DFT results

- ordered Si0.5Ge0.5 in Cm: GFN1-xTB (tight binding) volume 23.1 Å³ per atom
- Ba3ZrTi2O9 (barium zirconium titanium oxide) in Cmm2: DFT-r2SCAN (remark: doubtful) hole mass (harmonic mean over directions) 1.275 m_e
- TiZrGe in Cmcm, +2.4% biaxial strain in the (001) plane, other dimensions held: DFT-PBEsol theoretical band gap 0.00 eV
- Ge2Si in Pmn2_1: Tersoff (force field) volume 21.7 Å³ per atom
- MoW2N3 (molybdenum tungsten nitride) in P-62c: PET-MAD-S 1.6 (machine-learned potential) shear modulus (Hill average) 128.6 GPa, Young's modulus (Hill average) 340.8 GPa, elastic constant C11 509.4 GPa, elastic constant C12 202.1 GPa, elastic constant C13 228.7 GPa, elastic constant C33 609.8 GPa
- BaSrZr2S6 in P-6m2, at 1 GPa: revPBE theoretical band gap 0.00 eV
- TiGaSb in Fdd2, +0.8% biaxial strain in the (010) plane: MACE-MPA-0 (machine-learned potential) volume 18.3 Å³ per atom
- Sc2InN3 (scandium indium nitride) in P-3m1: DFT-PBEsol volume 11.7 Å³ per atom
- Rb2CoF5 in C2/m: PBE+U volume 17.3 Å³ per atom
- Ag-Zn compound Ag3Zn in Pm-3m, constrained to the Hg3Zn lattice: PW91 density of states within about 0.2 eV of the Fermi level 0.386 states/eV per atom
- SnSi3C2Ge2 in Pm, [001]–[010] shear strain: +2.4%: DFT (LDA) energy relative to the unstrained cell 1.678 meV/atom, shear stress 1.480 GPa
- Na-Y-Bi compound NaYBi6 in P4/mmm, (001) plane strained biaxially by -2%: DFT-PBEsol theoretical band gap 0.00 eV
- 39R-SiC in R3m: GFN1-xTB (tight binding) mean electron mass 0.64 electron masses [lab value: SiC (α, wurtzite, P63mc): electron mass = 0.6 m_e]
- Mo4S5SeTe2 in P3m1, pressure: 4 GPa: PBE+D3(BJ) volume 17.9 Å³ per atom
- KTl2Mn2F7 (potassium thallium manganese fluoride) in I4/mmm: DFT-r2SCAN largest spin moment on one atom 4.590 μB
- Ti2Sn3S10 (titanium tin sulfide) in C2/m, under uniaxial strain of +2.25% in the [010] direction: rev-vdW-DF2 volume 22.0 Å³ per atom